Calculated properties

| crystal | case | method | remark | result |
|---|---|---|---|---|
| EtSH adsorbed on α-quartz SiO2(10-10) with 7.6 vicinal silanols per nm² | coverage 0.76 per nm², intact | HSE06-D3//r2SCAN+rVV10 | the same calculation in r2SCAN+rVV10 missed its lab check | adsorption energy (negative if bound) -0.53 eV |
| gaseous ReMe3 | name: trimethylrhenium | binary-encounter-Bethe (BEB) theory on G0W0 levels//ωB97X-D3(BJ) | not checked against measurements | total electron ionization (EI) cross-section maximum 18.2 Å²; electron energy E_max at peak ionization cross section 65 eV |